Calculated properties

Ca2RuO4 (Cmce), pressure: 8 GPa by HSE06 -> magnetic moment 0.3 μB per atom